Computed values

## WMoN2 [Imm2, no. 44], under biaxial strain of +2.4% in the (001) plane
PET-OMat-S (machine-learned potential) results
strain energy: 22.98 meV atom⁻¹
average in-plane stress (tensile positive): 14.55 GPa

## KBaZrNbO6 [F-43m], +1.6% biaxial strain in the (001) plane
SevenNet-0 (machine-learned potential) results
strain energy: 7.741 meV atom⁻¹
average in-plane stress (tensile positive): 5.209 GPa

## PdPtSe2S2, two-dimensional (2D) nanosheet, uniaxial ε = +1.5% along the shortest lattice translation
PET-OMAD-S+D3(BJ) (machine-learned potential) results
strain energy: 2.082 meV atom⁻¹
σ2D (uniaxial, tensile positive): 0.872 N/m

## TiHf2O6 [C222, no. 21], +2.4% shear deformation between [100] and [010]
PET-OMat-S (machine-learned potential) results
strain energy: 0.707 meV atom⁻¹
shear stress τ: 0.398 GPa